Simulation summary

Pr$_3$Pt$_3$Sb$_4$ (I$\bar{4}$3d) / r2SCAN / unscreened plasma energy of free electrons 1.47 eV / lowest plasmon 14.07 eV / sunlight absorbed by an opaque piece 55 % / daylight through a 10 nm film 30 % / mean interband ε2 from 800 to 2500 nm 24
AgRbSe (P$\bar{6}$m2) / r²SCAN+rVV10 / distance to the next valence band 0.00 eV